| Formula | System | Functional | Remark | Result |
|---|---|---|---|---|
| adsorbed SiI$_4$ on Co/Si-terminated CoSi$_2$(110) | - | rev-vdW-DF2 | - | shortest adsorbate-to-substrate I–Si bond distance 3.10 angstrom; shortest adsorbate-to-substrate I–Co bond distance 2.65 angstrom; maximum I-Si bond length within the adsorbate 2.57 angstrom |
| I* on F-precovered, Si-terminated tetragonal MoSi$_2$(112) (14.5 F/nm²) | periodic surface cell of 1.24 square nanometres | rev-vdW-DF2 | the surface itself rearranges; the layer rearranges into a higher form than its reference, and a lower one may exist; the layer has a lower arrangement that the search missed; may include a further rebuilding of the surface | shortest adsorbate-to-substrate I–Si bond distance 2.47 angstrom |